The band of the antisymmetric Si-H stretch of SiH2 bonded to C and Si (one mode per cell) at the reacting site after the step SiH3CH3(g) → SiH2CH3* + H* (at an adatom and the nearest rest atom (bare Si and bare Si)) on clean Si(111)-2×2 with adatoms (1.5 nm² supercell) was studied in r2SCAN+rVV10 (remark: not checked against measurements; this method's intensities are noisy on Si and Ge, and weak ones by twofold or more; the product may have lower forms), where its absolute IR intensity A per cell (E-field perpendicular to the surface) equals 0.7 km/mol.